KLiNaRbTe$_{2}$ (space group Pmm2); r2SCAN; energy of mixing from K2NaLiTe2 and Rb2NaLiTe2 in the P-4m2 structure 3.414 meV/atom
KLi$_{2}$Na$_{2}$Rb$_{3}$Te$_{4}$ (space group Fmm2); SCAN (remark: doubtful: it includes the strain energy of another functional's geometry); energy of mixing from K2NaLiTe2 and Rb2NaLiTe2 in the P-4m2 structure 2.081 meV/atom